1. BN, two-dimensional crystal, biaxially strained in plane by +1.6%: PBEsol VBM depth below vacuum 5.96 eV
2. Sb2Se3, two-dimensional crystal: PBEsol VBM depth below vacuum 5.41 eV
3. SnSb2Te4, two-dimensional crystal: r²SCAN VBM depth below vacuum 5.00 eV
4. W2Se3S, two-dimensional crystal: PBE VBM depth below vacuum 5.21 eV
5. PbO, two-dimensional crystal, uniaxially strained in-plane by +3%, normal to a shortest lattice vector, remaining dimensions unchanged: PBEsol VBM depth below vacuum 4.61 eV
6. GeScSbTe4, two-dimensional crystal: PBEsol (remark: doubtful) VBM depth below vacuum 5.76 eV
7. ZnGeBr6, two-dimensional crystal: LDA VBM depth below vacuum 6.96 eV
8. As4P3Br3, two-dimensional crystal, +2.4% uniaxial strain along the shortest lattice vector, other dimensions fixed: PBEsol (remark: doubtful) VBM depth below vacuum 5.41 eV
9. Sn2SO, two-dimensional crystal, biaxially strained in plane by -1%: RPBE (remark: doubtful) VBM depth below vacuum 4.90 eV
10. SnBiSbSe4, two-dimensional crystal: r²SCAN (remark: doubtful) VBM depth below vacuum 5.67 eV
11. WS2, two-dimensional crystal, biaxially strained in plane by -1%: PBEsol VBM depth below vacuum 5.66 eV
12. ZnSe, two-dimensional crystal: HSE06 VBM depth below vacuum 5.52 eV
13. Zr2S3Se, two-dimensional crystal: HSE06 VBM depth below vacuum 7.31 eV
14. MgI2, two-dimensional crystal, uniaxially strained in-plane by -0.8%, normal to a shortest lattice vector: HSE06@PBE VBM depth below vacuum 6.89 eV
15. MoSSe, sheet: r²SCAN+rVV10 (remark: doubtful) VBM depth below vacuum 6.22 eV
16. SnPbSSe, two-dimensional crystal: SCAN (remark: doubtful) VBM depth below vacuum 3.75 eV